{"formula": "BaCoZnGa2", "sg": "P4/mmm", "xc": "r2SCAN meta-GGA", "plasma frequency [eV]": 2.44, "rms Fermi velocity [×10⁵ m/s]": 4.00, "resistivity times mean free path [×10⁻¹⁶ Ω m²]": 35.6, "lowest plasma frequency [eV]": 2.27, "highest plasma frequency [eV]": 2.52, "resistivity times mean free path along best axis [×10⁻¹⁶ Ω m²]": 33.7}